Computed values

According to r2SCAN meta-GGA, interstitial H in a-InGaZnO4 cooled at a rate of 3 K ps⁻¹ (S6 (168-atom structural model)) (remark: a learned potential made the glass; not checked against measurements; the RPA puts such levels lower in energy) has a charge transition level ε(+1/-1) below the CBM using the lowest-energy site of each charge state (-1 state restricted to the hydride) of -1.18 eV. According to DD-PBE0, a peroxide defect (q = +2) formed by hole self-trapping in amorphous In-Zn oxide with In:Zn = 1:1 (on atoms within a few Å of an O site at the top of the valence band, originally bonded to Zn at 1.97 Å, Zn at 2.05 Å, In at 2.15 Å, In at 2.19 Å) (remark: a learned potential made the glass; not checked against measurements, and a related check on crystals missed; one site in one model; includes a lasting rearrangement of the glass) has a (2+/0) CTL below the CBM of 1.30 eV and a (2+/0) CTL above the VBM of 1.46 eV.